DFT results

Within rev-vdW-DF2, the band of the Si-O stretch of OH bonded to Si (mixed with the bend of OH bonded to Si; motion of the slab's own bonds; 5 modes per cell) at the reacting site before the step O-H* + HfCl4 → O-HfCl3* + HCl on α-cristobalite SiO2(101) with 4.9 single silanols per nm² (1.6 nm² cell) is found to have a mean length of the stretching bonds of 1.645 Å.
Within rev-vdW-DF2, the band of the symmetric Si-H stretch of SiH2 bonded to Si (one mode per cell) at the reacting site after the step Si2H6(g) → Si2H5* + H* (at the two atoms of one dimer (bare Si and bare Ge)) on clean Si(001)-2×1 (2.4 nm² cell) (remark: the product may have lower forms) is found to have a mean length of the stretching bonds of 1.496 Å.
The band of the N-C stretch of CH3 bonded to N (mixed with the C-C stretch of CH3 bonded to C; skeletal bend at Si bonded to four N; the lower in wavenumber of 2 such; one mode per cell) at the reacting site after the step Hf(NEtMe)4 → Hf(NEtMe)3* + NEtMe* on adsorbate-free β-Si₃N₄(0001) surface (1.5 nm² surface cell) was studied in DFT (PBEsol) (remark: the product may have lower forms), where its mean length of the stretching bonds equals 1.487 Å.